DFT results

the Bethe-Salpeter equation for an X-ray absorption spectrum (on r2SCAN's bands) run on cubic trifluoramine (space group #198) finished: BSE absorption cross-section at the first F K-edge peak = 4.81 Mb